Co-Ni compound Co4Ni3 (space group P6_3/m, hexagonal), (0001) facet, 4.0 Å film by HSEsol -> theoretical band-gap energy 0.00 eV
ScBi3Se4TeS (space group Cm, monoclinic) by rev-vdW-DF2 -> theoretical band-gap energy 0.76 eV
calcium cobalt arsenide (CaCo2As2) (space group P4/nmm, tetragonal), (100) facet, 6.1 Å film by r²SCAN -> theoretical band-gap energy 0.00 eV
cesium vanadium molybdenum oxide (CsVMo2O8) (space group P-3m1, trigonal), (10-10) facet, 4.9 Å film by LDA -> theoretical band-gap energy 0.42 eV
CaTaNO2 (space group I4/mcm, tetragonal) by HSE06 -> theoretical band-gap energy 2.26 eV [experiment: CaTaNO2 (perovskite, Pnma): optical gap = 2.4 eV (powder, 298 K, diffuse reflectance onset)]
Sr2GeS4 (space group Fddd, orthorhombic) by r²SCAN -> theoretical band-gap energy 2.61 eV
Zr-In-Al compound ZrInAl2 (space group I-4m2, tetragonal) by HSE06 -> theoretical band-gap energy 0.00 eV
CuHg2BSe4 (space group C2, monoclinic) by M05 -> theoretical band-gap energy 1.79 eV